DFT results

* antimony arsenide (R3m), (11-20) surface, 18.3 Å film: DFT-LDA (remark: doubtful: it includes the strain energy of another functional's geometry) E_surf 0.82 J/m²
* PdCoFe2 (P4/mmm), (110) surface, 3.9 Å film: DFT (PBE) E_surf 1.95 J/m²
* tin monosulfide (Pnma), (010) surface, 8.0 Å film: DFT (PBEsol) E_surf 0.43 J/m²
* B1 aluminum nitride, (001) surface, 4.0 Å film: DFT (PBE) (remark: doubtful: it includes the strain energy of another functional's geometry) E_surf 1.22 J/m²